Within PET-OMat-S (machine-learned potential), ScGaAlN₃ [Imm2, orthorhombic] (uniaxial strain ∥ [010]: +0.75%) is found to have an energy relative to the unstrained cell of 0.416 meV/atom and a uniaxial stress, positive in tension of 1.777 GPa.
GeSi2 [P3m1] (+1.2% uniaxial strain along [0001]) was studied in PET-OMat-S (machine-learned potential), where its energy relative to the unstrained cell equals 1.547 meV/atom and its uniaxial stress, positive in tension equals 1.898 GPa.
Within r2SCAN+D3(BJ), ordered In₀.₅Ga₀.₅S [R3m, rhombohedral] ((0001)-plane biaxial strain: -1%) is found to have an energy relative to the unstrained cell of 1.983 meV/atom and a mean in-plane stress, positive in tension of -1.294 GPa.
lutetium titanate (Lu₂Ti₂O₇) [C2/m, monoclinic] (uniaxial strain ∥ [001]: +1.5%) was studied in GGA-PBEsol, where its energy relative to the unstrained cell equals 1.217 meV/atom and its uniaxial stress, positive in tension equals 1.869 GPa.
Within SevenNet-0 (machine-learned potential), In₄NPAs₂ [R3m, rhombohedral] (uniaxial strain ∥ [11̄00]: -1%) is found to have an energy relative to the unstrained cell of 0.439 meV/atom and a uniaxial stress, positive in tension of -0.558 GPa.
Within PET-OMat-S (machine-learned potential), Ag2ZnSnTe4 [I-4] (+2.25% biaxial strain in the (001) plane, other dimensions held) is found to have an energy relative to the unstrained cell of 8.257 meV/atom and a mean in-plane stress, positive in tension of 1.674 GPa.
Within GGA-PBEsol, rhombohedral lanthanum ferrite ((0001)-plane biaxial strain: -1.2%) (remark: doubtful) is found to have an energy relative to the unstrained cell of 2.839 meV/atom and a mean in-plane stress, positive in tension of -3.377 GPa.
Ag₂CdSiSe₄ [I4̄2m, tetragonal] (+1% uniaxial deformation along [001], cell otherwise fixed) was studied in GGA-PBEsol, where its energy relative to the unstrained cell equals 0.555 meV/atom and its uniaxial stress, positive in tension equals 0.711 GPa.
Within DFT-LDA, SrCuTeF [P4/nmm, tetragonal] (uniaxial strain ∥ [100]: -1.2%) is found to have an energy relative to the unstrained cell of 0.876 meV/atom and a uniaxial stress, positive in tension of -1.129 GPa.
Within r2SCAN meta-GGA, Pb₃CdS₂Se₂ [R3m, rhombohedral] (-4.5% uniaxial deformation along [112̄0], cell otherwise fixed) is found to have an energy relative to the unstrained cell of 16.32 meV/atom and a uniaxial stress, positive in tension of -4.685 GPa.
Within r2SCAN meta-GGA, tetragonal STO [I4/mcm, tetragonal] (+2% uniaxial deformation along [100], cell otherwise fixed) is found to have an energy relative to the unstrained cell of 4.786 meV/atom and a uniaxial stress, positive in tension of 6.379 GPa.
Within GGA-PBEsol, AlB₂N₃ [Imm2, orthorhombic] ((010)-plane biaxial strain: -1%) is found to have an energy relative to the unstrained cell of 3.155 meV/atom and a mean in-plane stress, positive in tension of -6.906 GPa.
Rb₂NaP [P6₃/mmc, hexagonal] ((0001)-plane biaxial strain: -1.5%) was studied in PET-OMAD-S (machine-learned potential), where its energy relative to the unstrained cell equals 1.570 meV/atom and its mean in-plane stress, positive in tension equals -0.509 GPa.
KGeO₆I [P312, trigonal] (uniaxial strain ∥ [11̄00]: -1.2%) was studied in r2SCAN+D3(BJ), where its energy relative to the unstrained cell equals 1.039 meV/atom and its uniaxial stress, positive in tension equals -1.919 GPa.
Within r2SCAN+D3(BJ)-ATM, stibnite-type bismuth(III) sulfide ((100)-plane biaxial strain: +0.75%) is found to have an energy relative to the unstrained cell of 0.705 meV/atom and a mean in-plane stress, positive in tension of 0.615 GPa.
beryllium sulfide (BeS) [P4₂/mnm, tetragonal] (uniaxial strain ∥ [001]: +0.5%) was studied in GGA-PBEsol, where its energy relative to the unstrained cell equals 0.148 meV/atom and its uniaxial stress, positive in tension equals 0.815 GPa.
Within vdW-DF3-opt1, zirconium monotelluride (ZrTe) [P4/nmm, tetragonal] ((001)-plane biaxial strain: -1.2%) is found to have an energy relative to the unstrained cell of 5.191 meV/atom and a mean in-plane stress, positive in tension of -2.664 GPa.
CuAu-ordered Ga₀.₅Al₀.₅N [P4̄m2, tetragonal] (applied [100]–[001] shear of +3.38%) was studied in MACE-MPA-0 (machine-learned potential), where its energy relative to the unstrained cell equals 6.274 meV/atom and its shear stress equals 5.377 GPa.
Within r2SCAN meta-GGA, BaPb3S4 [Cmmm] (+1.6% uniaxial strain along [010]) is found to have an energy relative to the unstrained cell of 2.571 meV/atom and a uniaxial stress, positive in tension of 1.766 GPa.
Within GGA-PBEsol, GeS2 [I-42d] (+1.5% biaxial strain in the (001) plane) is found to have an energy relative to the unstrained cell of 0.136 meV/atom and a mean in-plane stress, positive in tension of 0.212 GPa.
tetragonal SrC2 [I4/mmm] (-4.5% biaxial strain in the (001) plane) was studied in PBEsol+D3(BJ), where its energy relative to the unstrained cell equals 35.27 meV/atom and its mean in-plane stress, positive in tension equals -7.742 GPa.
Bi2O2Se [I4/mmm] (+1% uniaxial strain along [100], other dimensions held) was studied in AM05, where its energy relative to the unstrained cell equals 0.820 meV/atom and its uniaxial stress, positive in tension equals 1.594 GPa.
B₄PAsSb₂ [Amm2, orthorhombic] ((010)-plane biaxial strain: -0.75%) was studied in vdW-DF3-opt2, where its energy relative to the unstrained cell equals 1.693 meV/atom and its mean in-plane stress, positive in tension equals -2.337 GPa.
ordered In₀.₇₅Al₀.₂₅As [R3m, rhombohedral] (uniaxial strain ∥ [112̄0]: +2.4%) was studied in r2SCAN+D4, where its energy relative to the unstrained cell equals 3.954 meV/atom and its uniaxial stress, positive in tension equals 1.955 GPa.
CaMg₂P₂ [P3̄m1, trigonal] (uniaxial strain ∥ [0001]: -3.6%) was studied in r2SCAN meta-GGA, where its energy relative to the unstrained cell equals 8.727 meV/atom and its uniaxial stress, positive in tension equals -3.554 GPa.
Within PET-OMat-S (machine-learned potential), PbSn [R-3m] (-1% uniaxial strain along [1-100]) is found to have an energy relative to the unstrained cell of 0.346 meV/atom and a uniaxial stress, positive in tension of -0.295 GPa.
Within optPBE-vdW, Cs2Cu2Cl2IBr [Amm2] (+4.5% uniaxial strain along [001]) is found to have an energy relative to the unstrained cell of 2.814 meV/atom and a uniaxial stress, positive in tension of 0.648 GPa.
CsScS2 [P63/mmc] (-4.5% uniaxial strain along [1-100]) was studied in vdW-DF3-opt2, where its energy relative to the unstrained cell equals 12.52 meV/atom and its uniaxial stress, positive in tension equals -3.471 GPa.
Within PET-OMAD-S (machine-learned potential), ordered Ge₀.₆₂₅Si₀.₃₇₅ [R3m, rhombohedral] (uniaxial strain ∥ [112̄0]: +2.4%) is found to have an energy relative to the unstrained cell of 4.128 meV/atom and a uniaxial stress, positive in tension of 2.529 GPa.
Within PET-MAD-S 1.6 (machine-learned potential), Fr₂WOCl₅ [I4mm, tetragonal] (+3% biaxial strain in (001), no Poisson relaxation) is found to have an energy relative to the unstrained cell of 4.412 meV/atom and a mean in-plane stress, positive in tension of 0.733 GPa.
KRbLaYTe₄ [P2/m, monoclinic] ((001)-plane biaxial strain: -1.6%) was studied in r2SCAN+SOC, where its energy relative to the unstrained cell equals 3.579 meV/atom and its mean in-plane stress, positive in tension equals -0.941 GPa.
Within MACE-MPA-0 (machine-learned potential), Ba2As [I4/mmm] (+3% biaxial strain in the (100) plane) is found to have an energy relative to the unstrained cell of 12.45 meV/atom and a mean in-plane stress, positive in tension of 1.644 GPa.